Simulation summary

Within PBEsol ΔSCF on r2SCAN+rVV10 geometries, an F atom (bonded to W, and to Co of the surface; F-W 1.99 Å, F-surface Co 2.09 Å; one of 2 alike) of intact adsorbed WF6 on adsorbate-free Co (0001) facet (at a coverage of 1.19/nm²) (remark: its lab check passed, but had no case like this; partly dissociated, with a bond stretched by over 18%) is found to have a F 1s binding energy (referenced to the Fermi level, calibrated to one measured line) of 684.11 eV.

An F atom (in CF; bonded to C) of reacted CF2 (split into CHFO (with OH from the slab, on Zr) and F (on Zr)) on monoclinic ZrO2(-111) hydroxylated to 4.5 bridged OH groups/nm² (at a coverage of 0.75/nm²) was studied in PBEsol ΔSCF on r2SCAN+rVV10 geometries (remark: its lab check passed, but had no case like this; other products may be lower; less sure, as electrons probably drifted into a level that the hole pulls down), where its F 1s BE (vs. E_vac of the adsorbate-free surface, one-point calibration to experiment) equals 693.35 eV.

An F atom (in F5W; bonded to W; F-W 1.88 Å) of the adsorbed product of the step WF6 → WF5* + F* on bare GaN(10-10) (coverage 1.01 per nm²) was studied in HSE06 ΔSCF on r2SCAN+rVV10 geometries (remark: its lab check passed, but had no case like this; the product may have lower forms; less sure, as electrons probably drifted into a level that the hole pulls down), where its F 1s BE (vs. E_vac of the adsorbate-free surface, one-point calibration to experiment) equals 689.54 eV.

An added F atom (bonded to 1 Si at 1.63 Å; 0.4 Å into the Si0.75Ge0.25 from the Si0.75Ge0.25/SiO2 interface at the channel's upper face) at an O vacancy with added 2 F (charge 0; 0.2 Å into the Si0.75Ge0.25 from the Si0.75Ge0.25/SiO2 interface at the channel's upper face) in a stack of HfO2/SiO2 on Si0.75Ge0.25(001) strained to Si was studied in HSE06 ΔSCF (remark: atoms' shifts narrowly missed their lab check; one small model of the interface; the alloy is an ordered stand-in), where its F 1s BE referenced to the Si0.75Ge0.25 VBM (calibrated to a single experimental peak) equals 685.36 eV.

Within HSE06 ΔSCF on r2SCAN+rVV10 geometries, an F atom (bonded to C, and to Ti of the surface) of intact adsorbed octafluorocyclobutane on bare anatase-phase TiO2 (101) substrate (at a coverage of 0.86/nm²) (remark: its lab check passed, but had no case like this) is found to have a F 1s BE (vs. E_vac of the adsorbate-free surface, one-point calibration to experiment) of 694.11 eV.

A surface F atom (bonded to Si, and to Ti of the adsorbate; 0.1 Å above the adsorbate-free surface's top heavy atom) beside intact adsorbed Ti(NMe2)4 on Si(100)-(2×1), with one F on each dimer atom (coverage 0.85 per nm²) was studied in r2SCAN ΔSCF on r2SCAN+rVV10 geometries (remark: its lab check passed, but had no case like this; partly dissociated, with a bond stretched by over 18%; at best metastable, as a reacted form is lower), where its F 1s BE (vs. E_vac of the adsorbate-free surface, one-point calibration to experiment) equals 690.79 eV.

An F atom (in F5W; bonded to W; F-W 1.90 Å; one of 4 alike) of the adsorbed product of the step WF6 → WF5* + F* on bare InAs (110) substrate (at a coverage of 0.64/nm²) was studied in PBEsol ΔSCF on r2SCAN+rVV10 geometries (remark: its lab check passed, but had no case like this; the product may have lower forms; less sure, as electrons probably drifted into a level that the hole pulls down), where its F 1s BE (vs. E_vac of the adsorbate-free surface, one-point calibration to experiment) equals 689.89 eV.

An F atom (in C2F3; bonded to C; F-C 1.31 Å) of reacted hexafluorobutadiene (split into C2F3 (on N and Si), C2F2 (on N and Si) and F (on Si)) on clean β-Si3N4(0001) surface (at a coverage of 0.67/nm²) was studied in PBEsol ΔSCF on r2SCAN+rVV10 geometries (remark: its lab check passed, but had no case like this; the surface is metastable, as it has a lower form; other products may be lower; less sure, as electrons probably drifted into a level that the hole pulls down), where its F 1s BE (vs. E_vac of the adsorbate-free surface, one-point calibration to experiment) equals 693.57 eV.

An F atom (in F5Mo; bonded to Mo; F-Mo 1.85 Å) of reacted MoF6 (split into F5Mo (on Hf and O) and F (on Hf)) on fluorinated monoclinic HfO2(001) with 7.6 × 10¹⁴ bridging F atoms/cm² (at a coverage of 0.95/nm²) was studied in PBEsol ΔSCF on r2SCAN+rVV10 geometries (remark: its lab check passed, but had no case like this; one of several forms of this termination; the surface is metastable, as it has a lower form; other products may be lower; less sure, as electrons probably drifted into a level that the hole pulls down), where its F 1s BE (vs. E_vac of the adsorbate-free surface, one-point calibration to experiment) equals 690.86 eV.

An added F atom (bonded to 1 Al at 1.73 Å; 0.3 Å into the amorphous Al2O3 from the interface) at an O vacancy with added H and F (charge +2; 1.5 Å into the amorphous Al2O3 from the interface) in a stack of amorphous In3GaZn2O8 capped with amorphous Al2O3 was studied in HSE06 ΔSCF (remark: atoms' shifts narrowly missed their lab check; one small model of the interface; includes a wider rearrangement of the stack), where its core-level F 1s binding energy (on a scale that puts the mean O 1s line of the amorphous Al2O3 at 531 eV, calibrated to one measured line of each element) equals 685.54 eV.

Within PBEsol ΔSCF on r2SCAN+rVV10 geometries, an F atom (bonded to Ta, and to Si of the surface) of intact adsorbed TaF5 on clean NiSi(010) (Pnma setting, b the shortest axis) (at a coverage of 0.89/nm²) (remark: its lab check passed, but had no case like this; the thin slab distorts; the surface is metastable, as it has a lower form; partly dissociated, with a bond stretched by over 18%; at best metastable, as a reacted form is lower) is found to have a F 1s binding energy (referenced to the Fermi level, calibrated to one measured line) of 686.08 eV.

Within r2SCAN ΔSCF on r2SCAN+rVV10 geometries, an F atom (in F3W; bonded to W, and to W of the surface; one of 2 alike) of the adsorbed product of the step WF4* → WF3* + F* (earlier: WF6 dissociates at its bond to F, then the fragment gives F to the face) on adsorbate-free W (110) facet (at a coverage of 0.88/nm²) (remark: its lab check passed, but had no case like this; the product may have lower forms) is found to have a F 1s binding energy (referenced to the Fermi level, calibrated to one measured line) of 684.62 eV.

An F atom (bonded to 2 Zn of the surface) of reacted MoF6 (split into F5MoO (with O from the slab, on Zn) and F (on Zn)) on fluorinated wurtzite ZnO(10-10) with 11.9 F per nm² (at a coverage of 0.75/nm²) was studied in HSE06 ΔSCF on r2SCAN+rVV10 geometries (remark: its lab check passed, but had no case like this; the surface is metastable, as it has a lower form; other products may be lower), where its F 1s BE (vs. E_vac of the adsorbate-free surface, one-point calibration to experiment) equals 691.95 eV.

An F atom (in C2F3O2; bonded to C; one of 3 alike) of the adsorbed product of the step OH* + CF3COOH → O2CCF3* + H2O on hydroxylated (111) surface of bixbyite-type In2O3 with a bridging OH coverage of 3.4 nm⁻² (at a coverage of 0.56/nm²) was studied in r2SCAN ΔSCF on r2SCAN+rVV10 geometries (remark: its lab check passed, but had no case like this; the product may have lower forms), where its F 1s BE (vs. E_vac of the adsorbate-free surface, one-point calibration to experiment) equals 692.94 eV.

Within r2SCAN ΔSCF on r2SCAN+rVV10 geometries, a surface F atom (bonded to Al; accepting an H bond from S; level with the adsorbate-free surface's top heavy atom; one of 5 alike) beside intact adsorbed EtSH on AlN(0001) surface with three F atoms per four surface Al atoms (at a coverage of 1.00/nm²) (remark: its lab check passed, but had no case like this; the slab has an unscreened polarization field; the slab's own field lowers the top's lines by roughly 0.55 eV against the substrate's; a bond of the surface opens) is found to have a F 1s BE (vs. E_vac of the adsorbate-free surface, one-point calibration to experiment) of 690.49 eV.

An added F atom (bonded to 1 Si at 1.66 Å and 2 La at 2.67 to 2.68 Å; at the SiO2/HfO2 interface nearest the channel's upper face) at an O vacancy with added F (charge +1; at the SiO2/HfO2 interface nearest the channel's upper face) in a stack of La-doped HfO2/SiO2 on Si(001) was studied in HSE06 ΔSCF (remark: atoms' shifts narrowly missed their lab check; one small model of the interface), where its F 1s BE (vs. Si VBM, calibrated to one measured peak) equals 687.62 eV.